An Os-for-Al substitution in aluminium nitride (AlN) (charge +3, spin 1, about C3v symmetry, nucleus: N with 1 Os at 1.90 Å and 3 Al at 2.01 Å, 1.9 Å from the atom with the most spin) was studied in r2SCAN on HSE06 geometries (remark: in a test radical the isotropic part was over 25% off the all-electron value), where its isotropic ¹⁴N hfcc equals 4.14 MHz and its axial part b of the ¹⁴N hyperfine interaction (A∥ = a_iso + 2b) equals -2.52 MHz.